Calculated properties

crystal	method	remark	E_act vs. separately adsorbed reactants [eV]
the reaction Ru(C2H5)Cl(CO)3* + H* → RuCl(CO)3* + C2H6* on Ru(0001)	optB88-vdW//rev-vdW-DF2	the same calculation in rev-vdW-DF2 missed its lab check; a ligand is bound by another atom than usual	1.16
cyclo[CCCHCHCHCH]* + O* → cyclo[CCCCHCHCH]* + OH* on Mo(321)	r2SCAN+rVV10//rev-vdW-DF2	the same calculation in rev-vdW-DF2 missed its lab check; the barrier may be too low, as DFT didn't follow the whole path	1.65